First-principles data

When triclinic SbNH<sub>3</sub>Cl<sub>7</sub> in No. 1 (species: HCl, start: crystal) is calculated with r2SCAN+D4, the mass that it can give off as HCl is 28.3 %.